Within r²SCAN+rVV10, RbCu2I3 (space group Pnma) is found to have a mean atomic volume of 32.9 Å³ per atom.
Within r²SCAN+rVV10, Li2In5As3Te4 (space group Cmc21) is found to have a mean atomic volume of 30.5 Å³ per atom.
Within r2SCAN, Lu8Si4O19 (space group P1) is found to have a mean atomic volume of 13.2 Å³ per atom.
Within r²SCAN+rVV10, MoZn4In8Sn3Sb15Te (space group Cm) is found to have a mean atomic volume of 32.6 Å³ per atom.
TiB4 (space group R-3m) was studied in r2SCAN, where its mean atomic volume equals 8.3 Å³ per atom.
Within r²SCAN+rVV10, Cs2Ni33Ge15 (space group P-3m1) is found to have a mean atomic volume of 13.3 Å³ per atom.
Within r2SCAN, Ba24In16P31Cl (space group P1) is found to have a mean atomic volume of 30.6 Å³ per atom.
Mg2SnO4 (space group Pbam) was studied in r2SCAN, where its mean atomic volume equals 11.1 Å³ per atom.